First-principles data

Within SOGGA11, PbCo₂La₂Ge₃Si₂ [Iba2] (remark: doubtful: it includes the strain energy of another functional's geometry) is found to have an energy relative to the ordered C2 structure of -6.121 meV atom⁻¹.
AlKSeS [P-1] (P-1 order with 43% unlike pairs) was studied in SCAN (remark: doubtful: it includes the strain energy of another functional's geometry), where its energy relative to the ordered C2 structure equals -0.796 meV atom⁻¹.